Calculated properties

Compound & Space group & Functional & Remark & Result \\
\hline
NbSSe & P3m1 & r²SCAN & doubtful & DOS near EF (about ±0.4 eV) 0.671 states/eV per atom \\
AlInO3 & R-3 & GGA-PBEsol & without LO-TO splitting & highest optical phonon frequency at Γ 667 cm⁻¹ \\